When a surface O atom (bonded to Hf, and to Hf of the adsorbate; accepting an H bond from O; 0.1 Å above the adsorbate-free surface's top heavy atom) beside the adsorbed product of the step O-H* + Hf(MeCp)2Me(OMe) → O-Hf(MeCp)2Me* + MeOH on hydroxylated monoclinic HfO2(-111), with 2.3 terminal OH and 2.3 bridging OH per nm² (coverage 0.76 per nm²) is calculated with r2SCAN+rVV10 (remark: the product may have lower forms), the d(O–Hf) is 2.00 Å, the surface–adsorbate O–Hf bond length is 1.95 Å and the hydrogen-bond distance to the H of the donor O–H group is 2.05 Å.